We ran BEEF-vdW on ordered W$_{1.5}$Mo$_{0.5}$Ru (space group Cmmm, no. 65) and found that its formation energy per atom is 0.17 eV/atom.

We ran GGA-PBEsol on CrPb$_2$O$_4$ (space group I4/mmm, no. 139) and found that its formation energy per atom is -1.43 eV/atom.

When TiW$_3$C$_4$ (space group Cmmm, no. 65) is calculated with HSE, the formation energy per atom is -0.12 eV/atom.

When Ga$_3$In$_3$Sc$_2$N$_8$ (space group P3m1, no. 156) is calculated with GGA-PBEsol, the formation energy per atom is -0.60 eV/atom.

When InAlS3 (space group R32) is calculated with r²SCAN, the formation energy per atom is -0.97 eV/atom.

When VZr$_2$C$_3$ (space group Immm, no. 71) is calculated with PET-MAD-S 1.6 (machine-learned potential), the formation energy per atom is -0.79 eV/atom.

When NaLiPdF6 (space group P312) is calculated with WC (remark: doubtful: it includes the strain energy of another functional's geometry), the formation energy per atom is -2.09 eV/atom.

When diyttrium dioxide sulfide (space group C2/c, no. 15) is calculated with GGA-PBEsol, the formation energy per atom is -3.20 eV/atom.

When AlGa$_2$In$_2$Sb$_5$ (space group R3m, no. 160) is calculated with DFT-LDA, the formation energy per atom is -0.12 eV/atom.

When YZn2Ge (space group P4/mmm) is calculated with r²SCAN+rVV10 (remark: doubtful: it includes the strain energy of another functional's geometry), the formation energy per atom is -0.44 eV/atom.

When HfMoPtS6 (space group P3m1) is calculated with BEEF-vdW, the formation energy per atom is -0.83 eV/atom.

We ran GGA-PBEsol on In2B3P3As2 (space group R3m) and found that its formation energy per atom is 0.04 eV/atom.

When MgBaCs$_2$I$_2$Br$_4$ (space group I4/mmm, no. 139) is calculated with r²SCAN, the formation energy per atom is -2.06 eV/atom.

We ran r²SCAN on YSc4GaN6 (space group Pmmm) and found that its formation energy per atom is -1.74 eV/atom.

When Cu$_2$NiLa (space group R$\bar{3}$m, no. 166) is calculated with SevenNet-0 (machine-learned potential), the formation energy per atom is -0.20 eV/atom.

When In$_2$V$_3$TiC$_2$ (space group P3m1, no. 156) is calculated with MS0, the formation energy per atom is -0.45 eV/atom.

We ran r²SCAN on Al$_4$Ga$_2$PdLa (space group P4/mmm, no. 123) and found that its formation energy per atom is -0.67 eV/atom.

We ran GAM on Hf$_2$Cl$_4$IBr$_3$ (space group P1, no. 1) (remark: doubtful: it includes the strain energy of another functional's geometry) and found that its formation energy per atom is -1.45 eV/atom.

We ran r²SCAN+D3(BJ)-ATM+SOC on Ta$_2$Nb$_2$AsBi$_3$ (space group Pmm2, no. 25) (remark: doubtful: it includes the strain energy of another functional's geometry) and found that its formation energy per atom is 0.17 eV/atom.

We ran r²SCAN on AlZn$_2$NO$_2$ (space group Cmc2$_1$, no. 36) and found that its formation energy per atom is -1.69 eV/atom.

When As$_5$AlN$_3$P$_3$ (space group P3m1, no. 156) is calculated with r²SCAN, the formation energy per atom is 0.40 eV/atom.

When Au$_2$HfMg (space group Fm$\bar{3}$m, no. 225) is calculated with SOGGA, the formation energy per atom is -0.58 eV/atom.

When MgCd3STe3 (space group P3m1) is calculated with r²SCAN, the formation energy per atom is -0.76 eV/atom.

When Y2GeSi2 (space group Immm) is calculated with optB88-vdW, the formation energy per atom is -0.71 eV/atom.

We ran GGA-PBEsol on CaSr$_2$B$_2$O$_6$ (space group C2/m, no. 12) and found that its formation energy per atom is -2.94 eV/atom.

We ran rVV10 on W3Te5O (space group Cm) and found that its formation energy per atom is -0.22 eV/atom.

When Bi$_2$Al$_2$In$_3$ (space group C2/m, no. 12) is calculated with GGA-PBEsol, the formation energy per atom is 0.10 eV/atom.

When Mo$_3$Ta$_2$ (space group Fmmm, no. 69) is calculated with TM, the formation energy per atom is -0.06 eV/atom.

We ran GGA-PBEsol on Li$_5$NCl$_2$ (space group R$\bar{3}$m, no. 166) and found that its formation energy per atom is -1.16 eV/atom.

When Na2PbI4 (space group Cmmm) is calculated with DFT-LDA (remark: doubtful: it includes the strain energy of another functional's geometry), the formation energy per atom is -1.26 eV/atom.

We ran RPA@r²SCAN on ZrSi$_2$O$_6$ (space group P$\bar{3}$1m, no. 162) and found that its formation energy per atom is -3.18 eV/atom.

We ran rMS-RPBEl on TaCdN$_2$ (space group P4/mmm, no. 123) and found that its formation energy per atom is 0.23 eV/atom.